Simulation summary

optB88-vdW//r2SCAN+rVV10 predicts that pentakis(dimethylamido)tantalum adsorbed on a full inhibitor layer of (dimethylamino)trimethylsilane (bound by SiMe3(NMe2) + H* → SiC3H9* + C2H7N; 2.8 per nm²), less one molecule per cell, on amorphous SiO2 with 4.1 OH per nm² (1.45 nm² cell) (remark: not checked against measurements; one patch of a glass that a learned potential made; the slab has a lower form) has a non-dissociative adsorption energy (negative if bound) of -1.00 eV.
r2SCAN+rVV10 predicts that bis(ethylcyclopentadienyl)ruthenium adsorbed on a full inhibitor layer of bis(dimethylamino)dimethylsilane (bound by SiMe2(NMe2)2 + H* → SiC4H12N* + C2H7N; 1.7 per nm²) on amorphous HfO2 with 6.7×10¹⁴ OH/cm² (1.19 nm² of surface per supercell) (remark: not checked against measurements; one patch of a glass that a learned potential made) has a non-dissociative adsorption energy (negative if bound) of -0.80 eV.
r2SCAN+rVV10 gives tetrakis(ethylmethylamido)hafnium adsorbed on a full inhibitor layer of butanethiol (bound by BuSH → C4H9S* + ½ H2; 6.1 per nm²) on clean copper (111) surface (1.48 nm² of surface per supercell) (remark: not checked against measurements) a non-dissociative adsorption energy (negative if bound) of -0.58 eV.
optB88-vdW//r2SCAN+rVV10 predicts that Mo(CO)6 adsorbed on a full inhibitor layer of butylamine (bound by BuNH2 + OH* → C4H10N* + H2O; 3.6 per nm²) on amorphous Al2O3 with 7.2×10¹⁴ OH/cm² (1.11 nm² of surface per supercell) (remark: not checked against measurements; one patch of a glass that a learned potential made; the slab has a lower form) has a non-dissociative adsorption energy (negative if bound) of -0.66 eV.
rev-vdW-DF2//r2SCAN+rVV10 predicts that trimethylgallium adsorbed on a full inhibitor layer of aniline (bound by aniline → C6H6N* + ½ H2; 2.6 per nm²), less one molecule per cell, on clean molybdenum (110) surface (1.54 nm² of surface per supercell) (remark: not checked against measurements) has a non-dissociative adsorption energy (negative if bound) of -1.65 eV.
r2SCAN+rVV10 gives (2,4-dimethylpentadienyl)(ethylcyclopentadienyl)ruthenium adsorbed on a full inhibitor layer of trimethoxy(propyl)silane (bound by Si(nPr)(OMe)3 → SiC5H13O2* + CH3O*; 1.7 per nm²), less one molecule per cell, on clean TiN(100) surface (1.78 nm² of surface per supercell) (remark: not checked against measurements; its electronic state is in doubt) a non-dissociative adsorption energy (negative if bound) of -1.07 eV.
r2SCAN+rVV10 gives isopropoxodimethylaluminium adsorbed on a full inhibitor layer of aniline (bound by aniline → C6H6N* + ½ H2; 2.0 per nm²) on bare W(110) (1.48 nm² cell) (remark: not checked against measurements) a non-dissociative adsorption energy (negative if bound) of -1.76 eV.
optB88-vdW//r2SCAN+rVV10 gives MoOCl4 adsorbed on Ru(0001) surface covered by a quarter monolayer of oxygen on hcp sites in a (2×2) pattern (1.01 nm² of surface per supercell) (remark: not checked against measurements) a non-dissociative adsorption energy (negative if bound) of -2.97 eV.
ωB97M-V//r2SCAN+rVV10 gives tricarbonyl(trimethylenemethane)ruthenium adsorbed on a full inhibitor layer of dichlorodimethylsilane (bound by SiMe2Cl2 + H* → SiC2H6Cl* + HCl; 2.6 per nm²) on amorphous Si3N4 with surface densities of 4.3 NH2 and 4.3 NH per nm² (1.16 nm² of surface per supercell) (remark: not checked against measurements; one patch of a glass that a learned potential made; the slab has a lower form) a non-dissociative adsorption energy (negative if bound) of -0.61 eV.
rev-vdW-DF2//r2SCAN+rVV10 gives MoCl5 adsorbed on a full inhibitor layer of (dimethylamino)trimethylsilane (bound by SiMe3(NMe2) + H* → SiC3H9* + C2H7N; 2.5 per nm²), less one molecule per cell, on disordered RuO2 layer on Ru(0001), with 3.8 OH per nm² (a model of ruthenium's native oxide) (1.57 nm² cell) (remark: not checked against measurements; includes a rearrangement of the surface; its electronic state is in doubt; one patch of a glass that a learned potential made) a non-dissociative adsorption energy (negative if bound) of -1.54 eV.
ωB97M-V//r2SCAN+rVV10 gives butanethiol adsorbed on OH/H-terminated Si(100)-(2×1) (one of each per dimer, all OH on the same side of the dimer row) (1.18 nm² of surface per supercell) (remark: not checked against measurements) a non-dissociative adsorption energy (negative if bound) of -0.65 eV.